DFT results

PBEsol run on W solute at the Σ17 (530)[001] symmetrical tilt GB in bcc Mo, 1 solute atom per 0.87 nm² (remark: the same calculation in r2SCAN missed its lab check) finished: segregation energy at the most stable site, relative to a substitutional site in bulk Mo (negative = favorable segregation) = 0.03 eV